Simulation summary

dissociation of cyclo[C(CH2CH3)(SiCl3)CHCHCHCH]* into cyclo[C(CH2CH3)(SiCl2)CHCHCHCH]* and Cl* on the Ru/Si-terminated (110) slab of CsCl-type RuSi; RPBE//rev-vdW-DF2 (remark: the reactant is unbound in this method, so this means little); transition-state energy relative to the adsorbed reactant: 1.11 eV
gas-phase reaction PBr2 → PBr + Br; PBE0-D3(BJ); reaction enthalpy for bond cleavage at 298 K: 267.5 kJ mol⁻¹; reaction entropy change at 298 K, 1 bar: 113 J/(mol K)
amorphous mixed oxide of indium, gallium and zinc in the atomic proportions 3:1:2, O atom (bonded to 1 In and 2 Ga; 2.91 Å from the defect) at an O vacancy (charge 0; the missing O was bonded to 1 In, 1 Ga and 2 Zn; nearest metals Ga at 1.7 Å, Zn at 1.8 Å, Zn at 1.9 Å, In at 2.6 Å and Ga at 3.3 Å); r²SCAN (remark: such values missed their lab check; a learned potential made the glass); C_Q (e²qQ/h) of ¹⁷O: 4.86 MHz; η (EFG): 0.71
S at the Σ3 (111)[1-10] symmetric tilt grain boundary in bcc Mo, interstitial, 5.82 solute atoms per nm²; r²SCAN (remark: the solute changed the boundary's structure); shortest S-Mo contact: 2.37 Å; Q_Bader of solute S: -1.22 e; expansion normal to the boundary relative to the clean boundary: 0.69 Å